Computed values

DFT-HSE06 run on BaWO4 (space group P21/m) finished: a = 4.356 Å, length of lattice vector b = 5.657 Å, lattice parameter c = 7.663 Å, calculated density = 7.015 g cm⁻³, mean nearest-neighbor separation = 1.967 Å, β (conventional cell) = 105.0 degrees [experiment: BaWO4 (tetragonal, I41/a): density 6.35 g/cm³]
DFT-HSE06 run on InPS2Se2 (space group No. 1), Zn_In, on 1 of 6 sublattice sites (remark: doubtful: it includes the strain energy of another functional's geometry) finished: substitutional energy = 1.35 eV